DFT results

With PBE, we obtain for an atomically thin sheet of WSSe (remark: doubtful) an electron affinity of 4.10 eV.

Calculations on an atomically thin sheet of GaS with PBE0@PBE yield an electron affinity of 3.12 eV.